Crystal  Space group  Method  Computed E_gap [eV]
Sn5SSe4  R-3m  DFT-PBEsol  0.00